## W on Mo's site in a stack of monoclinic HfO2(010) between Mo(110) electrodes with 5.6 more O per nm², in the electrode's outer plane at interface 1, at a site bonded to 9 Mo + 2 O, 9.4×10¹³ per cm²
r2SCAN results
remark: one site in one model; only its sign was checked against measurements
change in electron barrier height, ΔΦ_B,n (positive = higher EWF): -0.02 eV